DFT results

compound  functional  result
Ge hopping along Si⁰-C(for Si²⁺)-O at a Si(001)/SiO2 interface, model B (entry 12: Si-Si 2.34 Å, Si-O-Si 138°) at +4.0% strain  HSE  defect formation energy relative to the atom in c-Si 2.79 eV; reaction energy of the hop -2.93 eV
Si hopping along O-Si⁴⁺-O at a Si(110)/SiO2 interface, model C (around 8: Si-O-Si 133° and 130°) at +3.2% strain  r²SCAN (CP2K, relaxed, cutoff ry: 1600, force limit: 0.03)  defect formation energy relative to the atom in c-Si 4.23 eV
As migration along Si³⁺–O–Si⁴⁺ in a-SiO$_{2}$ with an O vacancy under -0.1% strain (across bridge 1, Si–O–Si angle 115°)  HSE06 (VASP, on relaxed structures, arrangements: 3, cutoff ev: 600, fock grid: Normal, force limit: 0.015)  defect formation energy relative to the atom in c-Si 2.46 eV
diffusion of boron via Si⁰–Si²⁺–O in Si(001)/SiO$_{2}$ interface model B (entry 20, d(Si–Si) = 2.36 Å, ∠Si–O–Si = 142°)  r²SCAN (VASP, on a learned potential's structure, mesh: 2)  defect formation energy relative to the atom in c-Si 3.26 eV